When the (110) facet of Mg-Zn-Sn compound Mg4ZnSn3 (space group P4/mmm) (t_film = 9.1 Å) is calculated with r2SCAN+D3(BJ)-ATM (remark: doubtful), the density of states N(E) averaged over approximately E_F ± 0.2 eV is 0.251 states/eV per atom.